Calculated properties

crystal & symmetry & method & result & measured \\
\hline
MoIBr$_2$ & Cmcm & r²SCAN+U & ρ$_{calc}$ 4.42 g/cm³; energy above the lowest-energy combination of other phases 2 meV per atom & - \\
HfTi$_2$Al & P4/mmm & r2SCAN & ρ$_{calc}$ 7.05 g/cm³; cohesive energy (E$_{coh}$) 5.07 eV per atom; N(E$_F$) 0.95 per eV per atom & - \\
RuCrBa2O6 & R-3m, #166 & r2SCAN & ρ$_{calc}$ 6.57 g/cm³; energy above the lowest-energy combination of other phases 10 meV per atom; cohesive energy (E$_{coh}$) 5.50 eV per atom & - \\
IrTe$_6$I$_3$ & R$\bar{3}$c & r²SCAN+D4 & ρ$_{calc}$ 6.35 g/cm³; energy above the lowest-energy combination of other phases -24 meV per atom & - \\
LiAlO$_2$ & P6$_3$mc & r2SCAN & ρ$_{calc}$ 3.41 g/cm³; energy above the lowest-energy combination of other phases 20 meV per atom; cohesive energy (E$_{coh}$) 5.66 eV per atom & LiAlO2 (phase not stated): density 2.55 g/cm³ \\
Eu$_2$BS$_3$Br & Ama2 & r2SCAN & ρ$_{calc}$ 4.16 g/cm³; energy above the lowest-energy combination of other phases 96 meV per atom; cohesive energy (E$_{coh}$) 4.61 eV per atom & - \\
MgSiTe3 & C2/m, #12 & r²SCAN+rVV10 & ρ$_{calc}$ 4.16 g/cm³; cohesive energy (E$_{coh}$) 3.21 eV per atom & - \\
Na2ThGe2O7 & C2/c & r2SCAN & ρ$_{calc}$ 5.05 g/cm³; energy above the lowest-energy combination of other phases 58 meV per atom; cohesive energy (E$_{coh}$) 5.41 eV per atom & - \\
YCuGa & P6$_3$/mmc & r2SCAN & ρ$_{calc}$ 6.43 g/cm³; cohesive energy (E$_{coh}$) 4.18 eV per atom; N(E$_F$) 0.52 per eV per atom & - \\
BaSr$_2$SnSe$_4$ & R$\bar{3}$m & r²SCAN+rVV10 & ρ$_{calc}$ 4.99 g/cm³; energy above the lowest-energy combination of other phases 64 meV per atom; cohesive energy (E$_{coh}$) 4.41 eV per atom & - \\
Pt2Al & Pnma & PBE & ρ$_{calc}$ 15.46 g/cm³; energy above the lowest-energy combination of other phases -10 meV per atom; cohesive energy (E$_{coh}$) 5.69 eV per atom; N(E$_F$) 0.39 per eV per atom & - \\
TlCr$_3$O$_8$ & C2/m & r²SCAN+U & ρ$_{calc}$ 4.44 g/cm³; energy above the lowest-energy combination of other phases -12 meV per atom & - \\